MN12-SX gives antiperovskite Sr3GeO (Pnma, no. 62) a calculated VBM–CBM gap of 0.81 eV.

r2SCAN+D3(BJ) gives W3S2Se2Te2 (P3m1, no. 156) (P3m1 ordering, 8% unlike pairs) a calculated VBM–CBM gap of 0.71 eV.